Relaxed structures from a DFT study of these cases:
- solid Ti(C3H9SSi)2(C5H5)2 (C3H9SSi has SMILES C[Si](C)(C)[S-]); molecular crystal
- gaseous Ti(C3H9SSi)2(C5H5)2 (C3H9SSi has SMILES C[Si](C)(C)[S-])

They can include metastable forms, forms that only their symmetry keeps from distorting, and reference structures, such as a clean host or a free molecule. Many lattices were held, and may come from another functional.

The crystal (Ti(C3H9SSi)2(C5H5)2), relaxed in rev-vdW-DF2 with the lattice free:
{"group": "P2_1/c", "cell": {"a": 16.024, "b": 13.633, "c": 18.576, "beta": 105.09}, "sites": [["C", "4e", 0.0011, 0.6934, 0.5931], ["C", "4e", 0.0187, 0.6329, 0.5361], ["C", "4e", 0.0231, 0.5096, 0.8567], ["C", "4e", 0.0567, 0.6639, 0.6619], ["C", "4e", 0.0855, 0.5673, 0.5701], ["C", "4e", 0.0858, 0.5891, 0.3701], ["C", "4e", 0.1089, 0.226, 0.2545], ["C", "4e", 0.1109, 0.5875, 0.6478], ["C", "4e", 0.1698, 0.6608, 0.1888], ["C", "4e", 0.1767, 0.0416, 0.4833], ["C", "4e", 0.1767, 0.2244, 0.1156], ["C", "4e", 0.1903, 0.6297, 0.879], ["C", "4e", 0.1935, 0.6077, 0.1317], ["C", "4e", 0.2085, 0.0727, 0.9484], ["C", "4e", 0.2292, 0.74, 0.2103], ["C", "4e", 0.2655, 0.6552, 0.1161], ["C", "4e", 0.2688, 0.1544, 0.7523], ["C", "4e", 0.2792, 0.5928, 0.3712], ["C", "4e", 0.288, 0.7366, 0.1655], ["C", "4e", 0.3697, 0.0991, 0.1422], ["C", "4e", 0.3708, 0.1888, 0.4708], ["C", "4e", 0.4014, 0.579, 0.8142], ["C", "4e", 0.4119, 0.5165, 0.8775], ["C", "4e", 0.4183, 0.1851, 0.1672], ["C", "4e", 0.4273, 0.0184, 0.1544], ["C", "4e", 0.4323, 0.7296, 0.9781], ["C", "4e", 0.4444, 0.1082, 0.9542], ["C", "4e", 0.459, 0.0226, 0.6541], ["C", "4e", 0.4816, 0.5846, 0.7961], ["C", "4e", 0.4875, 0.555, 0.3143], ["C", "4e", 0.4932, 0.6576, 0.3063], ["C", "4e", 0.498, 0.0173, 0.3973], ["H", "4e", 0.0121, 0.1388, 0.0231], ["H", "4e", 0.0143, 0.5374, 0.1147], ["H", "4e", 0.0205, 0.0659, 0.6754], ["H", "4e", 0.0376, 0.5522, 0.3934], ["H", "4e", 0.0463, 0.2476, 0.4154], ["H", "4e", 0.0469, 0.0363, 0.3173], ["H", "4e", 0.0588, 0.6953, 0.7161], ["H", "4e", 0.0687, 0.2092, 0.7332], ["H", "4e", 0.07, 0.1599, 0.2347], ["H", "4e", 0.0718, 0.6684, 0.367], ["H", "4e", 0.0771, 0.5603, 0.3129], ["H", "4e", 0.1139, 0.5118, 0.5419], ["H", "4e", 0.1166, 0.6427, 0.2128], ["H", "4e", 0.1225, 0.2241, 0.5949], ["H", "4e", 0.1248, 0.2271, 0.3159], ["H", "4e", 0.1355, 0.0804, 0.5133], ["H", "4e", 0.1537, 0.1506, 0.0956], ["H", "4e", 0.1545, 0.6896, 0.8443], ["H", "4e", 0.1603, 0.5433, 0.1038], ["H", "4e", 0.1616, 0.5491, 0.6889], ["H", "4e", 0.1628, 0.0981, 0.9795], ["H", "4e", 0.1922, 0.0938, 0.4432], ["H", "4e", 0.1939, 0.1144, 0.8956], ["H", "4e", 0.2125, 0.577, 0.8428], ["H", "4e", 0.2267, 0.0924, 0.727], ["H", "4e", 0.2285, 0.7065, 0.7535], ["H", "4e", 0.2291, 0.2449, 0.09], ["H", "4e", 0.2382, 0.0218, 0.5233], ["H", "4e", 0.2469, 0.6627, 0.9183], ["H", "4e", 0.266, 0.5493, 0.3193], ["H", "4e", 0.2743, 0.0922, 0.9805], ["H", "4e", 0.2766, 0.671, 0.3562], ["H", "4e", 0.2839, 0.1471, 0.8134], ["H", "4e", 0.2974, 0.6357, 0.073], ["H", "4e", 0.3004, 0.0941, 0.1188], ["H", "4e", 0.3163, 0.1813, 0.4208], ["H", "4e", 0.3301, 0.1484, 0.7364], ["H", "4e", 0.3408, 0.7129, 0.6666], ["H", "4e", 0.3419, 0.6155, 0.7851], ["H", "4e", 0.3455, 0.5766, 0.4041], ["H", "4e", 0.3485, 0.2305, 0.5133], ["H", "4e", 0.3615, 0.0031, 0.4042], ["H", "4e", 0.3788, 0.7289, 0.4907], ["H", "4e", 0.3876, 0.0842, 0.9105], ["H", "4e", 0.3894, 0.1152, 0.4939], ["H", "4e", 0.3923, 0.0082, 0.6547], ["H", "4e", 0.3929, 0.2409, 0.6666], ["H", "4e", 0.4091, 0.5575, 0.6402], ["H", "4e", 0.4143, 0.6516, 0.9732], ["H", "4e", 0.4285, 0.5117, 0.2994], ["H", "4e", 0.4334, 0.0899, 0.009], ["H", "4e", 0.4389, 0.7469, 0.4229], ["H", "4e", 0.4392, 0.7063, 0.283], ["H", "4e", 0.4732, 0.5661, 0.0569], ["H", "4e", 0.4951, 0.6272, 0.7507], ["H", "4e", 0.4994, 0.5659, 0.5518], ["S", "4e", 0.058, 0.669, 0.9865], ["S", "4e", 0.2429, 0.6528, 0.5245], ["S", "4e", 0.2774, 0.0976, 0.2707], ["S", "4e", 0.4789, 0.2326, 0.3384], ["Si", "4e", 0.1172, 0.5648, 0.928], ["Si", "4e", 0.1993, 0.5624, 0.4264], ["Si", "4e", 0.2099, 0.2273, 0.2206], ["Si", "4e", 0.4642, 0.2434, 0.9499], ["Ti", "4e", 0.1452, 0.73, 0.5865], ["Ti", "4e", 0.4301, 0.0811, 0.2746]]}

A free molecule (16 C, 28 H, 2 S, 2 Si and 1 Ti atoms), relaxed in rev-vdW-DF2:
49
pbc="F F F"
H 2.481 -0.762 -0.49
H 3.343 -2.267 -0.929
H 2.371 -1.412 -2.144
H 0.512 -4.297 1.339
H 2.213 -4.38 0.804
H 1.657 -3.026 1.826
H 0.287 -3.54 -2.873
H 1.392 -4.663 -2.053
H -0.331 -4.611 -1.596
H 2.148 -0.665 2.224
H 1.522 -0.169 3.818
H 0.4 -0.716 2.534
H 3.256 2.405 3.322
H 2.868 3.489 1.959
H 3.638 1.916 1.649
H 0.48 2.629 4.27
H -0.96 2.114 3.37
H -0.116 3.622 2.922
H 1.453 0.694 -2.503
H -0.119 -1.461 -2.911
H -0.093 2.89 -2.654
H -2.638 -0.606 -3.252
H -2.613 2.097 -3.189
H -4.179 0.727 -1.612
H -2.984 3.1 -1.056
H -3.528 -0.997 0.344
H -1.651 2.837 1.244
H -1.95 0.286 2.105
S -0.808 -1.592 -0.011
S 0.772 1.743 0.031
C 2.416 -1.69 -1.08
C 1.371 -3.696 1.002
C 0.529 -3.993 -1.9
C 1.32 -0.146 2.734
C 2.901 2.436 2.278
C 0.027 2.585 3.264
C 0.389 0.703 -2.714
C -0.434 -0.425 -2.91
C -0.43 1.866 -2.79
C -1.769 0.028 -3.094
C -1.753 1.448 -3.057
C -3.56 0.948 -0.746
C -2.928 2.194 -0.46
C -3.23 0.046 0.286
C -2.233 2.058 0.766
C -2.398 0.728 1.219
Si 0.938 -2.732 -0.556
Si 1.204 1.631 2.136
Ti -1.183 0.627 -0.867

A free molecule (16 C, 28 H, 2 S, 2 Si and 1 Ti atoms), relaxed in rev-vdW-DF2:
49
pbc="F F F"
H -0.798 -0.791 2.365
H -2.002 0.47 2.672
H -2.363 -1.211 3.128
H -4.796 -0.043 -0.36
H -4.938 -0.106 1.419
H -4.037 1.221 0.637
H -2.349 -3.388 0.808
H -3.982 -2.886 1.288
H -3.553 -2.951 -0.437
H -1.208 2.404 1.865
H -0.584 3.917 1.163
H -0.94 2.506 0.119
H 1.462 3.404 3.575
H 2.661 2.09 3.428
H 0.964 1.706 3.807
H 2.35 4.398 0.954
H 2.138 3.552 -0.591
H 3.446 3.066 0.523
H 0.017 -2.584 1.196
H -1.21 -3.094 -1.167
H 2.657 -2.39 0.727
H 0.663 -3.183 -3.071
H 3.073 -2.768 -1.902
H 1.23 -1.263 -4.202
H 3.45 -0.665 -2.767
H -0.673 0.522 -3.554
H 2.922 1.493 -1.282
H 0.356 2.228 -1.749
S -1.518 -0.157 -0.977
S 1.544 0.152 0.958
C -1.878 -0.58 2.365
C -4.262 0.145 0.584
C -3.17 -2.698 0.564
C -0.539 2.816 1.095
C 1.617 2.371 3.221
C 2.401 3.409 0.467
C 0.498 -2.706 0.23
C -0.146 -2.967 -1.006
C 1.894 -2.601 -0.017
C 0.843 -2.993 -2.017
C 2.109 -2.778 -1.401
C 1.334 -0.45 -3.49
C 2.501 -0.139 -2.735
C 0.341 0.5 -3.167
C 2.227 1.016 -1.964
C 0.888 1.403 -2.214
Si -2.683 -0.876 0.688
Si 1.231 2.242 1.382
Ti 0.814 -0.761 -1.157
